Simulation summary

LDA (VWN) run on Ti12In2SnSi in P-6m2, No. 187 finished: computed band gap = 0.0 eV
PBE run on B2 CsCl, (111) in-plane biaxial strain of -1.5% finished: computed band gap = 5.1 eV [experiment: unstrained CsCl (Pm-3m): band gap = 8.1 eV]
LDA run on WMo4 in I4/m, +1.5% biaxial strain in the (100) plane, other dimensions held finished: computed band gap = 0.0 eV
LDA run on Pt4BC in I4/mmm, No. 139 finished: computed band gap = 0.0 eV
HSE06@PBE run on Mo2SSe3, 2D form, uniaxial Δa/a_0 = -1.5%, with a the shortest lattice vector finished: computed band gap = 2.1 eV
PBE run on TaSbO5 in Pm, No. 6, +3.6% [010] uniaxial strain, lateral dimensions fixed finished: computed band gap = 0.6 eV
GW (G₀W₀@PBE) run on Ga3AlN4 in P3m1, No. 156, external pressure of 5 GPa finished: computed band gap = 3.8 eV [experiment: Al0.25Ga0.75N (alloy): optical gap = 4.2 eV (film, nanostructure, 10 K, approximate absorption edge, waveguide layer in GaN quantum dot heterostructure, photoluminescence excitation)]
mBJ run on In3GaAlSb5 in P1, No. 1, P1 configuration, 40% heteroatomic pairs finished: computed band gap = 0.4 eV